First-principles data

| Formula | Space group | System | Functional | Remark | Formation energy E_f [eV] |
|---|---|---|---|---|---|
| NiCuSi | F-43m | neutral Cu vacancy (V_Cu), 24-atom simulation cell, with respect to the elemental phases | r2SCAN meta-GGA | doubtful: it includes the strain energy of another functional's geometry | -0.67 |
| Ba2SrTi3O9 | Pm | neutral O vacancy (V_O) (site 1 of 9), 30-atom simulation cell, with respect to the elemental phases | r2SCAN meta-GGA | - | 5.88 |
| rocksalt titanium monocarbide | - | neutral Ti vacancy (V_Ti), 32-atom simulation cell, Ti-rich chemical potentials | PET-MAD-S 1.6 (machine-learned potential) | - | 8.94 |
| rhombohedral BFO | - | neutral Fe vacancy (V_Fe), 30-atom simulation cell, with respect to the elemental phases | DFT (PBE) | doubtful | 2.72 |
| TiCo2Mn | Fm-3m | neutral Co-on-Mn antisite defect (Co_Mn), 32-atom simulation cell, with respect to the elemental phases | LAK | doubtful: it includes the strain energy of another functional's geometry | 0.52 |
| NbWMoSi6 | I4mm | neutral Mo-on-W antisite defect (Mo_W), 36-atom simulation cell, with respect to the elemental phases | rSCAN | doubtful: it includes the strain energy of another functional's geometry | -0.45 |
| Hf2Ta3NbN6 | P-6m2 | neutral B interstitial, 48-atom cell, from the pure elements | DFT (PBEsol) | - | 3.75 |
| ordered W0.5Mo0.5O3 | P4mm | neutral O vacancy (V_O) (next to 1 Mo), 32-atom simulation cell, with respect to the elemental phases | r2SCAN meta-GGA | - | 3.23 |